With PET-OMat-S (machine-learned potential), we obtain for MgZrRhCu (F-43m) a volume of 16.5 Å³ per atom.